Computed values

Formula & Space group & Case & Functional & Remark & Formation energy [eV] \\
\hline
TiSnSe4 & P3m1 & neutral Se vacancy (site 2 of 4), 24-atom cell, from the pure elements & MACE-MPA-0 (machine-learned potential) & doubtful: it includes the strain energy of another functional's geometry & 1.1 \\
PtCuAl$_3$ & #156 & neutral Pt vacancy defect (VPt), vs. pure elements, 30 atoms/cell & PET-MAD-S 1.6 (machine-learned potential) & - & 3.6 \\
cubic CaTiO3 & Pm-3m & neutral O vacancy, 40-atom cell, from the pure elements & DFT (PBEsol) & doubtful & 5.1 \\
TaTi$_3$Si$_4$ & #47 & neutral Ti antisite on the Si site (TiSi) (site 2 of 2), vs. pure elements, 32 atoms/cell & PET-OMAD-S (machine-learned potential) & - & 0.2 \\
CsBaSb$_4$ & #6 & neutral Ba vacancy defect (VBa), vs. pure elements, 36 atoms/cell & PET-OMAD-S (machine-learned potential) & - & 3.4 \\
HfMoN$_2$ & #187 & neutral N vacancy defect (VN) (next to 3 Hf and 2 Mo), vs. pure elements, 32 atoms/cell & PET-OMAD-S (machine-learned potential) & - & 2.3 \\
GaAl$_3$O$_6$ & #146 & neutral Al vacancy defect (VAl) (site 3 of 3), vs. pure elements, 40 atoms/cell & DFT-LDA & - & 12.9 \\
CaSbAsO$_6$ & #149 & neutral Cu in an interstitial position (Cu$_\text{i}$), vs. pure elements, 27 atoms/cell & MACE-MPA-0 (machine-learned potential) & - & 2.3 \\
Mg$_5$ZnO$_6$ & #12 & neutral O vacancy defect (VO) (next to 6 Mg), vs. pure elements, 24 atoms/cell & MACE-MPA-0 (machine-learned potential) & - & 7.5 \\
Cu$_2$GaAlSe$_4$ & #82 & neutral Al vacancy defect (VAl), vs. pure elements, 40 atoms/cell & DFT-LDA & - & 3.2 \\
Ge$_7$Si$_5$ & #8 & neutral Si vacancy defect (VSi) (site 4 of 5), 36-atom supercell, Si-rich conditions & DFT (PBEsol) & - & 2.6 \\
ScGaN2 & Cm & neutral O interstitial, under +1% of biaxial strain in the (11-20) plane, 32-atom cell, from the pure elements & DFT (PBE) & - & -0.4 \\